First-principles data

amorphous indium zinc oxide with an atomic In:Zn ratio of 1:3, O atom (bonded to 1 In and 3 Zn; 3.37 Å from the defect) at an O vacancy (charge +2; the missing O was bonded to 3 In and 1 Zn; nearest metals In at 2.0 Å, In at 2.2 Å, In at 2.6 Å, Zn at 2.8 Å and Zn at 2.9 Å) / HSE06 on r2SCAN geometries (remark: such values missed their lab check; a learned potential made the glass; includes a lasting rearrangement of the glass; the sign means little, as η is near 1) / C_Q (e²qQ/h) of ¹⁷O -4.00 MHz
Si0.5Ge0.5(100), with OH on each dimer's Si and H on its Ge, on alternate sides of the row, C atom (in C5H8O2; bonded to 3 H and C; one of 2 alike) of reacted acetylacetone (enol) (inserted into a surface Ge-Si bond), coverage 0.82 per nm² / HSE06 ΔSCF on r2SCAN+rVV10 geometries (remark: not checked against measurements; one random arrangement of the alloy; other products may be lower) / C 1s binding energy shift relative to C bonded to 3 H and C in gas-phase Hacac (1.50 Å from its heavy neighbor) -2.07 eV
unmodified copper (100), ordered monolayer of the carboxylic acid C12H24O2 (R-COOH → RCOO* + ½ H2, R = undecyl), 3.94 molecules per nm², 1 per cell / r2SCAN+rVV10 on rev-vdW-DF2 geometries (remark: not checked against measurements) / reaction energy per molecule relative to the uncoated surface and gas-phase molecules (negative = favorable) -2.09 eV / bare-substrate work function 4.66 eV
zinc-blende AlAs (space group F-43m), interstitial Ti / DD-RSH-CAM (remark: a lower state may be missing; less sure for a partly filled d or f shell; this method missed its lab check) / (2+/1+) CTL above the VBM 0.93 eV / (2+/1+) CTL below the CBM 1.30 eV
the reaction BO* → B* + O* on Ru/Si-terminated CsCl-type RuSi(110) / RPBE//rev-vdW-DF2 (remark: not checked against measurements) / reaction energy relative to isolated adsorbed species, without coadsorbate interactions 1.69 eV
a Si dangling bond (backed by three Si) near the interface of HfSiO4 on Si(001), 0.6 Å into the Si from interface 1, the upper (001) face of Si against HfSiO4, total charge 0, reaction: Si• + H2O → Si-OH + H / DFT-r2SCAN (remark: one path at one site in one model; the released atom ends up bonded, not free; an end point may not be fully relaxed; the path dips below its start; the path dips below its end; the reactants have a lower arrangement; the products have a lower arrangement; not checked against measurements) / ΔE_rxn 0.09 eV
fcc Ir(111)/N (6.9 atoms/nm²)/fcc Ir(111) interface, listed from the bottom up, close-packed rows parallel, the two leads aligned / DFT-r2SCAN (remark: an idealized interface) / electrons lost per unit area by the N (Bader analysis, negative if gained) -5.8 e/nm²
gaseous Ga(SiH3)⁺, doublet, cation of: (silyl)gallium / ωB97X-D3(BJ) / stockholder (Hirshfeld) charge on Ga 0.68 e / q_Hirshfeld(SiH3) 0.32 e / Hirshfeld atomic spin population of gallium 0.54 / silyl Hirshfeld spin population 0.46
wurtzite GaN with Zn on 2.08% of the cation sites and O on 2.08% of the anion sites, stress-free, one quasi-random Ga47ZnN47O cell / DFT-HSE06 (remark: the same calculation in r2SCAN+rVV10 missed its lab check) / electronic dielectric constant in the basal plane 5.06 / εzz^∞ (z ∥ c) 5.20
amorphous 2:1:1 indium-gallium-zinc oxide, O atom (bonded to 3 In at 2.02 to 2.16 Å), defect-free, quenched sample 4 / LAK on r2SCAN geometries (remark: such values missed their lab check; a learned potential made the glass) / C_Q (e²qQ/h) of ¹⁷O 3.93 MHz
Cu2O(100) with 5.6 bridging OH per nm² (a model of copper's native oxide), reaction [C5H7O2]* + HfCl4 → Cl* + [C5H7O2]HfCl3* at a full inhibitor layer of acetylacetone (enol) (bound by Hacac + OH* → C5H7O2* + H2O; 2.8 per nm²), 1.43 nm² cell, gas at 10 Pa / transition-state theory on r2SCAN+rVV10 (remark: not checked against measurements; from a constrained structure, not a true saddle; with estimated vibrations) / Arrhenius activation energy Ea with the adsorbed state as initial state, T = 250 °C 0.20 eV / log10(A / s⁻¹) for the reaction from the adsorbed state at 250 °C 11.9 / log10 of the rate constant from the adsorbed state in s⁻¹ at 250 °C 10.0 / log10 of the site-normalized forward reaction rate in s⁻¹ at 250 °C, treating the reaction as irreversible -0.3
hydroxylated α-cristobalite SiO2(101) (single silanols, 4.9 OH/nm²), band of the O-H stretch of hydrogen-bonded OH bonded to Si (one mode per cell) at the reacting site after the step O-H* + RuCp2 → O-Ru(C5H5)* + CpH, 1.6 nm² cell / DFT-PBEsol (remark: such values missed their lab check in r2SCAN+rVV10; the product may have lower forms) / harmonic vibrational frequency 3279 1/cm
scission of surface-bound C2H5 into surface-bound CH3 and CH2 on the Al/Co termination of CoAl(110) / harmonic transition-state theory on RPBE//rev-vdW-DF2 / log10 of the forward rate constant in s⁻¹ at 200 °C 0.4 / log10 of the forward rate constant in s⁻¹ at 300 °C 2.6 / log10 of the forward rate constant in s⁻¹ at 400 °C 4.1 / log10 of the reverse rate constant in s⁻¹ at 300 °C, per site at unit coverages 2.7
pristine monoclinic ZrO2(-111), etch step *ZrCl + *O + HCl(g) → *ZrCl-Cl + *O-H (HCl splitting its H-Cl bond; once the site has reacted with 1 HCl), 1.33 nm² cell / HSE06-D3(BJ)//r2SCAN+rVV10 (remark: not checked against measurements) / reaction energy ΔEr from the isolated reactants to the product -0.87 eV
Si32P4O74 supercell representing PSG with Si/P = 8, reaction Si-O + HBr → Si-Br + H-O of one molecule with one Si-O bond, at one 1.63 Å bond picked for a low transition state, with the attacked Si bonded to 4 O, and the leaving O to 2 Si at an angle of 126° to the bond / r2SCAN on r2SCAN+rVV10 geometries (remark: the same calculation in r2SCAN+rVV10 missed its lab check on reaction energies; the glass is a bond-switching model; the attacked bond doesn't fully break) / ΔrE relative to the infinitely separated molecule and glass, negative if exoergic 0.62 eV
wurtzite ZnO containing 8.33 at.% calcium relative to total cations, (0001) film at 0% biaxial strain, one quasi-random Zn44Ca4O48 cell, single domain / r2SCAN+rVV10 (remark: this method missed its lab check) / clamped-film piezoelectric coefficient d33,f along the film normal 8.12 pm/V